First-principles data

Crystal  System  Method  Remark  Quadrupole coupling C_Q of ¹⁷O [MHz]  Field-gradient asymmetry η
melt-quenched amorphous InGaZnO4 (quench rate 3 K/ps)  O atom (bonded to 2 In and 2 Zn; 3.82 Å from the defect) at an O vacancy (charge +2; the missing O was bonded to 3 In; nearest metals In at 1.9 Å, In at 2.3 Å, In at 2.3 Å, Ga at 3.0 Å and Ga at 3.5 Å)  r²SCAN  such values missed their lab check; a learned potential made the glass  -1.08  0.42